DFT results

[transition-state theory on rev-vdW-DF2//r2SCAN+rVV10] a-SiO2 with a surface fluorine concentration of 4.1 at./nm², etch step (*O)2SiF2 + COF2(g) → (*O)SiF3 + *OCOF (COF2 breaking the Si-O back bond; once the site has reacted with 1 HF), at the Si that starts bonded to F at 1.56, F at 1.57, O at 1.60 and O at 1.60 Å, whose 1.60 Å bond breaks, 1.45 nm² cell (remark: r2SCAN+rVV10 missed its lab check on barriers; one patch of a glass that a learned potential made; one site of one small amorphous model; the surface is metastable, as it has a lower form): log10 of the reaction rate per free site in s⁻¹ from the gas phase at 1 Torr and 25 °C = -23.9, log10 of the reaction rate per free site in s⁻¹ from the gas phase at 1 Torr and 250 °C = -13.5, log10 of the reaction rate per free site in s⁻¹ from the gas phase at 1 Torr and 600 °C = -7.8, log10 of the rate constant in s⁻¹ for reaction from the adsorbed state at 25 °C = -18.3, log10 of the rate constant in s⁻¹ for reaction from the adsorbed state at 250 °C = -5.7, log10 of the rate constant in s⁻¹ for reaction from the adsorbed state at 600 °C = 1.0
[transition-state theory on rev-vdW-DF2//r2SCAN+rVV10] H-Ge(111) surface with each top Ge atom singly terminated, etch step (*Ge)GeF3 + HF(g) → *GeH + GeF4(g) (HF breaking the last Ge-Ge back bond), 1.25 nm² cell (remark: r2SCAN+rVV10 missed its lab check on barriers): log10 of the reaction rate per free site in s⁻¹ from the gas phase at 1 Torr and 25 °C = -23.7, log10 of the reaction rate per free site in s⁻¹ from the gas phase at 1 Torr and 250 °C = -12.5, log10 of the reaction rate per free site in s⁻¹ from the gas phase at 1 Torr and 600 °C = -6.4, log10 of the rate constant in s⁻¹ for reaction from the adsorbed state at 25 °C = -19.3, log10 of the rate constant in s⁻¹ for reaction from the adsorbed state at 250 °C = -5.9, log10 of the rate constant in s⁻¹ for reaction from the adsorbed state at 600 °C = 1.2